First-principles data

Task: estimate the r2SCAN+rVV10 result for Al_6 cluster on the bare buckled-dimer Si(100) surface in its p(2×2) cell (most stable flat-lying geometry) (remark: the flat form isn't level).
Answer: closest Al···Al contact within the cluster 2.76 Å, shortest adsorbate–Si(surface) distance 2.50 Å, sum of the Hirshfeld spin moments of the cluster atoms 0.0 μB and adhesion energy relative to the free cluster frozen in its supported geometry (positive = bound) 13.72 eV

Task: estimate the r2SCAN+rVV10 result for a 3-atom Al cluster on bare monoclinic HfO2(-111) (lowest heaped or upright form).
Answer: closest Al···Al contact within the cluster 2.53 Å, shortest adsorbate–O(surface) distance 1.85 Å, Bader charge transfer from the cluster to the support (positive when the cluster loses electrons) 1.59 e, sum of the Hirshfeld spin moments of the cluster atoms 0.2 μB and adhesion energy relative to the free cluster frozen in its supported geometry (positive = bound) 3.97 eV

Task: estimate the r2SCAN+rVV10 result for a 3-atom Al cluster on bare MgO(100) (lowest heaped or upright form).
Answer: closest Al···Al contact within the cluster 2.52 Å, shortest adsorbate–O(surface) distance 1.89 Å, Bader charge transfer from the cluster to the support (positive when the cluster loses electrons) 0.27 e, sum of the Hirshfeld spin moments of the cluster atoms 0.5 μB and adhesion energy relative to the free cluster frozen in its supported geometry (positive = bound) 2.71 eV

Q: What does r2SCAN+rVV10 give for Al5 cluster adsorbed on monolayer WSe2 (minimum-energy piled-up or vertical arrangement) (remark: the program warned about an electronic state)?
A: The closest Al···Al contact within the cluster is 2.54 Å, the shortest adsorbate–Se(surface) distance is 2.61 Å, the Bader charge transfer from the cluster to the support (positive when the cluster loses electrons) is 0.77 e, the sum of the Hirshfeld spin moments of the cluster atoms is 0.5 μB and the adhesion energy relative to the free cluster frozen in its supported geometry (positive = bound) is 1.44 eV.

Q: What does r2SCAN+rVV10 give for 5-atom Al cluster on the W(110) surface (most stable flat-lying geometry)?
A: The closest Al···Al contact within the cluster is 2.65 Å, the shortest adsorbate–W(surface) distance is 2.60 Å, the Bader charge transfer from the cluster to the support (positive when the cluster loses electrons) is 3.11 e, the sum of the Hirshfeld spin moments of the cluster atoms is 0.0 μB and the adhesion energy relative to the free cluster frozen in its supported geometry (positive = bound) is 14.39 eV.

Q: What does r2SCAN+rVV10 give for Al6 cluster adsorbed on monolayer MoS2 (minimum-energy piled-up or vertical arrangement)?
A: The closest Al···Al contact within the cluster is 2.55 Å, the shortest adsorbate–S(surface) distance is 2.58 Å, the Bader charge transfer from the cluster to the support (positive when the cluster loses electrons) is 1.81 e, the sum of the Hirshfeld spin moments of the cluster atoms is 0.0 μB and the adhesion energy relative to the free cluster frozen in its supported geometry (positive = bound) is 2.01 eV.

Task: estimate the r2SCAN+rVV10 result for adsorbed Al cluster of size n = 5 on Al(111) (minimum-energy piled-up or vertical arrangement).
Answer: closest Al···Al contact within the cluster 2.68 Å, shortest adsorbate–Al(surface) distance 2.67 Å, sum of the Hirshfeld spin moments of the cluster atoms 0.0 μB and adhesion energy relative to the free cluster frozen in its supported geometry (positive = bound) 7.26 eV

Task: estimate the r2SCAN+rVV10 result for a 2-atom Al cluster on bare α-Al2O3(0001) (lowest heaped or upright form).
Answer: closest Al···Al contact within the cluster 2.60 Å, shortest adsorbate–O(surface) distance 1.86 Å, Bader charge transfer from the cluster to the support (positive when the cluster loses electrons) 1.22 e, sum of the Hirshfeld spin moments of the cluster atoms 0.0 μB and adhesion energy relative to the free cluster frozen in its supported geometry (positive = bound) 3.89 eV